Simulation summary

orthorhombic La3 Sb1 Se2 in Immm | r2SCAN+rVV10 | avg. Bader charge (La) 1.56 e | avg. Bader charge (Sb) -1.72 e | avg. Bader charge (Se) -1.49 e
Y3ScRu4 in P4/mmm | r²SCAN | avg. Bader charge (Y) 1.48 e | avg. Bader charge (Sc) 1.51 e | avg. Bader charge (Ru) -1.49 e
La7BCl12 in R-3 | r2SCAN+rVV10 | avg. Bader charge (La) 1.66 e | avg. Bader charge (B) -2.27 e | avg. Bader charge (Cl) -0.78 e
monoclinic Mn1 O12 Ti1 V4 in C2 | r2SCAN+U | avg. Bader charge (Mn) 1.61 e | avg. Bader charge (Ti) 2.43 e | avg. Bader charge (V) 2.26 e | avg. Bader charge (O) -1.09 e
monoclinic K1 S5 Ta1 in P2_1/c | r²SCAN | avg. Bader charge (K) 0.86 e | avg. Bader charge (Ta) 2.12 e | avg. Bader charge (S) -0.59 e
Y2CoPtSi4 in Amm2 | r²SCAN | avg. Bader charge (Y) 1.72 e | avg. Bader charge (Co) -1.04 e | avg. Bader charge (Pt) -2.30 e | avg. Bader charge (Si) -0.03 e
tetragonal Ca1 F2 H2 Rb2 in I4/mmm | r²SCAN | avg. Bader charge (Rb) 0.86 e | avg. Bader charge (Ca) 1.54 e | avg. Bader charge (H) -0.75 e | avg. Bader charge (F) -0.88 e
CsTlUBr6 in P-31c | r2SCAN+U | avg. Bader charge (Cs) 0.89 e | avg. Bader charge (Tl) 0.72 e | avg. Bader charge (U) 2.27 e | avg. Bader charge (Br) -0.65 e
monoclinic Ba1 Sn1 Te3 in C2/m | r2SCAN+rVV10 | avg. Bader charge (Ba) 1.44 e | avg. Bader charge (Sn) 0.80 e | avg. Bader charge (Te) -0.75 e
monoclinic Au4 Ba7 P1 in Cm | r²SCAN | avg. Bader charge (Ba) 1.15 e | avg. Bader charge (Au) -1.54 e | avg. Bader charge (P) -1.91 e
monoclinic C1 S2 Sc4 Se1 in P2/m | r²SCAN | avg. Bader charge (Sc) 1.68 e | avg. Bader charge (C) -2.28 e | avg. Bader charge (Se) -1.43 e | avg. Bader charge (S) -1.51 e
LaGd3O4Cl4 in Amm2 | r²SCAN | avg. Bader charge (La) 2.12 e | avg. Bader charge (Gd) 2.14 e | avg. Bader charge (O) -1.35 e | avg. Bader charge (Cl) -0.79 e
Pt2Ag5Au4 in P2/m | r²SCAN | avg. Bader charge (Pt) -0.17 e | avg. Bader charge (Ag) 0.20 e | avg. Bader charge (Au) -0.16 e
orthorhombic Cu3 Zn1 in Imm2 | r²SCAN | avg. Bader charge (Cu) -0.06 e | avg. Bader charge (Zn) 0.19 e
Pd2Au2In in C2/m | r²SCAN | avg. Bader charge (Pd) -0.16 e | avg. Bader charge (Au) -0.30 e | avg. Bader charge (In) 0.92 e
La3Ir2 in P-3m1 | r²SCAN | avg. Bader charge (La) 1.30 e | avg. Bader charge (Ir) -1.95 e